Calculated properties

At the DFT (PBEsol) level, the band of the C-H stretch of CH bonded to two C and Co (the lower in wavenumber of 2 such; 2 modes per cell) at the reacting site after the step CoCp(CO)2 → Co(C5H5)(CO)* + CO* on uncovered (110) face of molybdenum (1.1 nm² cell) (remark: not checked against measurements; the product may have lower forms) shows an integrated IR absorption intensity per cell, polarised along the surface normal of 0.0 km/mol.
At the r2SCAN+rVV10 level, the band of the bend of OH bonded to Si and Y (one mode per cell) at the reacting site after the step Y-O-H* + HfCl4 → Y-O-HfCl3* + HCl (earlier: YCp3 binds at O-H and loses Cp as CpH, then H2O replaces the grafted group's Cp with OH, releasing CpH (twice)) on hydroxylated α-cristobalite SiO2(101) (single silanols, 4.9 OH/nm²) (1.6 nm² cell) (remark: not checked against measurements; one OH had gained or lost an atom beforehand, which the equation doesn't show; the product may have lower forms) shows an integrated IR absorption intensity per cell, polarised along the surface normal of 62 km/mol.
At the DFT (PBEsol) level, the band of the O-H stretch of OH bonded to Ga and In (one mode per cell) at the reacting site before the step O-H* + MoO2Cl2 → O-MoO2Cl* + HCl on a-InGaZnO4 terminated by OH at an areal density of 6.9 nm⁻² (1.2 nm² cell) (remark: not checked against measurements; one small patch, and a learned potential made the glass) shows an integrated IR absorption intensity per cell, polarised along the surface normal of 12 km/mol.
According to DFT (PBEsol), the band of the rock of CH3 bonded to Si (the 3rd highest in wavenumber of 3 such; one mode per cell) at the reacting site after the step Ge-H* + SiMe3(NMe2) → Ge-SiMe3* + HNMe2 on Ge(100)-(2×1)-H phase with all dimers doubly occupied as H–Ge–Ge–H (1.3 nm² cell) (remark: not checked against measurements; the product may have lower forms; rough, from few k-points) has an infrared intensity per cell, sum of the two in-plane polarizations of 0.3 km/mol.
At the DFT (PBEsol) level, the band of the Si-Cl stretch of Cl bonded to Si (one mode per cell) at the reacting site after the step GeCl4(g) → GeCl3* + Cl* (at two bonded surface atoms (bare Si and bare Si)) on otherwise H-terminated Si(110) (1.3 nm² cell) (remark: not checked against measurements; the product may have lower forms) shows an integrated IR absorption intensity per cell, polarised along the surface normal of 5.5 km/mol.
At the DFT (PBEsol) level, the band of the C-C stretch of CH bonded to two C and Ru (mixed with the bend of CH bonded to two C and Ru; 2 modes per cell) at the reacting site after the step N-H* + Ru(EtCp)(dmpd) → N-Ru(EtCp)* + Hdmpd (dmpd = 2,4-dimethylpentadienyl) on β-Si3N4(0001) with 6.0 NH2/nm² and 6.0 NH/nm² (1.5 nm² cell) (remark: not checked against measurements; the product may have lower forms) shows an integrated IR absorption intensity per cell, polarised along the surface normal of 1.0 km/mol.
According to r2SCAN+rVV10, the band of the antisymmetric Mo-O stretch of O bonded to Ir and Mo (one mode per cell) at the reacting site before the step MoO2Cl* → MoO2* + Cl* (earlier: MoO2Cl2 dissociates at its bond to Cl) on bare Ir(111) (1.0 nm² cell) (remark: not checked against measurements) has an integrated IR absorption intensity per cell, polarised along the surface normal of 0.0 km/mol.
According to DFT (PBEsol), the band of the O-H stretch of weakly hydrogen-bonded OH bonded to two Al (one mode per cell) at the reacting site after the step O-SiMe3* + TiCl4 → O-TiCl3* + SiMe3Cl (earlier: SiMe3(NMe2) binds at O-H and loses NMe2 as HNMe2) on hydroxylated α-Al2O3(0001) slab bearing 15.3 bridging OH per square nanometer of surface (1.4 nm² cell) (remark: not checked against measurements; the product may have lower forms) has an integrated IR absorption intensity per cell, polarised along the surface normal of 86 km/mol.
According to r2SCAN+rVV10, the band of the in-plane vibration of H bonded to three Rh (the higher in wavenumber of 2 such; 2 modes per cell) at the reacting site after the step H2 → H* + H* (H2 dissociates at a bond to H) on uncovered (111) face of rhodium (1.0 nm² cell) (remark: not checked against measurements; the product may have lower forms) has an integrated IR absorption intensity per cell, polarised along the surface normal of 0.1 km/mol.
According to r2SCAN+rVV10, the band of the antisymmetric Ru-N stretch of N bonded to two C and two Ru (mixed with the skeletal bend at N bonded to two C and two Ru; one mode per cell) at the reacting site after the step NMe2* → MeN=CH2* + H* (earlier: NMe2 is adsorbed alone) on uncovered (0001) face of ruthenium (1.0 nm² cell) (remark: not checked against measurements; the product may have lower forms) has an integrated IR absorption intensity per cell, polarised along the surface normal of 0.0 km/mol.
At the DFT (PBEsol) level, the band of the skeletal bend at CH bonded to Al and two C (mixed with the skeletal bend at CH bonded to two C; one mode per cell) at the reacting site after the step RuCp2 → Ru(C5H5)* + C5H5* on bare Al(111) (1.1 nm² cell) (remark: not checked against measurements; the product may have lower forms) shows an integrated IR absorption intensity per cell, polarised along the surface normal of 1.4 km/mol.
At the rev-vdW-DF2 level, the band of the symmetric Hf-O stretch of O bonded to two Hf (one mode per cell) at the reacting site after the step HfCl3* → HfCl2* + Cl* (earlier: HfCl4 dissociates at its bond to Cl) on HfO2(-111) (monoclinic, clean surface) (1.3 nm² cell) (remark: not checked against measurements; the product may have lower forms) shows an integrated IR absorption intensity per cell, polarised along the surface normal of 13 km/mol.